First-principles data

Formula; Case; Method; Remark; Result
substitutional Al on Ni sites at the Σ11 (113)[1-10] symmetric tilt grain boundary of fluorite-type NiSi2; solute at the Ni site with the most free volume, 1 atom per 0.72 nm²; DFT (r2SCAN); not checked against measurements; energy of the segregated solute minus that of the solute on a substitutional site in bulk NiSi2 -0.52 eV
C substituting for Si at the coincidence interface of Si-terminated NiSi2(111) with Ti-terminated TiN(111); one solute atom per 0.88 nm², matched at 7:12 surface cells, rotated by 10.9°, TiN strained by -2.8% and -2.8%; DFT-PBEsol; "not checked against measurements; an idealized interface, with no sites tried inside the TiN"; energy of the solute at its most stable segregation site minus that on a substitutional site in bulk NiSi2 -2.21 eV
Cl substituting for Si at the metastable form of the coincidence interface of Si-terminated NiSi2(111) with O-terminated α-quartz SiO2(0001); substituting on the most open Si site, one solute atom per 0.88 nm², matched at 7:4 surface cells, rotated by 19.1°, SiO2 strained by 2.4% and 2.4%; DFT (r2SCAN); "not checked against measurements; an idealized interface, with no sites tried inside the SiO2; the partner has distorted; the clean interface may be only metastable; the solute relaxes over 1 Å off that site"; energy of the segregated solute minus that of the solute on a substitutional site in bulk NiSi2 -3.60 eV
Si substituting for Ni at the coincidence interface of Si-terminated NiSi2(111) with Si-terminated 3C-SiC(111); substituting for Ni 1.6 Å from the interface plane, one antisite atom per 1.13 nm², matched at 9:13 surface cells, rotated by 13.9°, SiC strained by 2.9% and 2.9%; DFT (r2SCAN); "not checked against measurements; an idealized interface, with no sites tried inside the SiC"; energy of the segregated solute minus that of the solute on a substitutional site in bulk NiSi2 -0.27 eV
Si substituting for Ni at the coincidence interface of Si-terminated NiSi2(111) with Ta-terminated WC-type TaN(0001); substituting on the most open Ni site, one antisite atom per 0.88 nm², matched at 7:12 surface cells, rotated by 10.9°, TaN strained by -1% and -1%; DFT (r2SCAN); "not checked against measurements; an idealized interface, with no sites tried inside the TaN"; energy of the segregated solute minus that of the solute on a substitutional site in bulk NiSi2 -1.01 eV